Calculated properties

Al5 Hf1 (space group Cmmm), uniaxial strain ∥ [001]: -1%
functional: r²SCAN-L
N(E) within ~0.2 eV of E_F: 0.526 states/eV per atom
strain energy: 0.328 meV per atom
axial stress under uniaxial loading (tensile positive): -1.240 GPa